Calculated properties

compound, case, theory, remark, result
unsupported 6-cation-layer HfO2 (-111) slab cleaved from the monoclinic P21/c phase, "bare, doped with 1 Ta for Hf and 1 N for O per 44 Å² cell, dopants in the outermost cation layer", r2SCAN on r2SCAN+rVV10 geometries, not checked against measurements, "solution energy (taking up monoclinic TaON and giving off monoclinic HfO2) 0.051 eV per Ta; vacuum-level step change ΔΔE_vac (doped minus undoped, dopant side minus opposite side) -0.28 eV"
dissociation step CHC(ad) → CH(ad) + C(ad) on RhSi(011) with silicon termination (MnP-type unit cell with b < a < c), -, harmonic transition-state theory on optB88-vdW//rev-vdW-DF2, the same calculation in rev-vdW-DF2 missed its lab check on barriers, decadic logarithm of the forward rate coefficient in s⁻¹ at 200 °C -14.2; decadic logarithm of the forward rate coefficient in s⁻¹ at 300 °C -9.4; decadic logarithm of the forward rate coefficient in s⁻¹ at 400 °C -6.0; base-10 logarithm of the per-site reverse rate constant in s⁻¹ at 300 °C and unit coverages 3.7
A-type La2O3, "interstitial H, net spin 1 μB at charge 0 and 0 μB at charge -1, in a metastable form at charge 0", DFT-r2SCAN, one charge is never the lowest (negative U), mass-weighted displacement ΔQ between charge states 0 and -1 3.15 amu^½ Å; ΔR_max between charge states 0 and -1 0.09 Å
β-Si3N4, "Cr on the Si site, charge -1, spin 3/2, about Cs symmetry, nucleus: Si with 4 N at 1.68 to 1.75 Å, 3.01 Å from the atom with the most spin", PBEsol on HSE06 geometries, -, spin-up minus spin-down electron count in the atom's Voronoi cell 0.008 electrons